First-principles data

hybrid DFT (HSE06) run on Cs2SrBrCl3 (Immm) finished: calculated electronic band gap = 6.0 eV
hybrid DFT (HSE06) run on HfAsS (Immm) finished: calculated electronic band gap = 0.0 eV
hybrid DFT (HSE06) run on CsKTiSe3 (C2/m) finished: calculated electronic band gap = 2.1 eV
hybrid DFT (HSE06) run on C11H13CuN5O4 (P-1) finished: calculated electronic band gap = 3.1 eV
hybrid DFT (HSE06) run on FrLuMnSe3 (Cmcm) finished: calculated electronic band gap = 3.1 eV
hybrid DFT (HSE06) run on TlRa2BiO6 (I4/m) finished: calculated electronic band gap = 0.2 eV
hybrid DFT (HSE06) run on C14H9BrN2O2 (P2_1) finished: calculated electronic band gap = 3.8 eV
hybrid DFT (HSE06) run on C4H3N3O4 (P2_1/c) finished: calculated electronic band gap = 3.8 eV
hybrid DFT (HSE06) run on Ag4PoSe (Amm2) finished: calculated electronic band gap = 0.1 eV
hybrid DFT (HSE06) run on Hg2Mo2O7 (P-1) finished: calculated electronic band gap = 3.0 eV
hybrid DFT (HSE06) run on LiV3Co4Sb4 (I-42m) finished: calculated electronic band gap = 1.3 eV
hybrid DFT (HSE06) run on CsK4GaO4 (Pbca) finished: calculated electronic band gap = 3.9 eV
hybrid DFT (HSE06) run on Ba5PuN4F2 (Amm2) finished: calculated electronic band gap = 1.8 eV
GW (G0W0@r²SCAN) run on SrZnTeO5 (C2/c) finished: calculated electronic band gap = 4.4 eV
r²SCAN+rVV10 run on InHfF5 (Immm) finished: calculated electronic band gap = 4.4 eV
hybrid DFT (HSE06) run on Na2AgPtO4 (P2/m) finished: calculated electronic band gap = 1.7 eV
DFT (r2SCAN) run on KHg(BC3N3)(CN) (P2_1/c) finished: calculated electronic band gap = 4.5 eV
hybrid DFT (HSE06) run on MgPd2Te (P4/mmm) finished: calculated electronic band gap = 0.0 eV
hybrid DFT (HSE06) run on Sr6Si2NBr (Fm-3m) finished: calculated electronic band gap = 0.5 eV
hybrid DFT (HSE06) run on TlInPaCl6 (P-31c) finished: calculated electronic band gap = 3.4 eV
DFT (r2SCAN) run on Hf3VIn2C2 (P3m1) finished: calculated electronic band gap = 0.0 eV
DFT (r2SCAN) run on BaPd4Si12 (Im-3) finished: calculated electronic band gap = 0.0 eV
hybrid DFT (HSE06) run on YAgSeS (P21) finished: calculated electronic band gap = 1.9 eV
hybrid DFT (HSE06) run on NaLaNb4O12 (I4/mmm) finished: calculated electronic band gap = 2.8 eV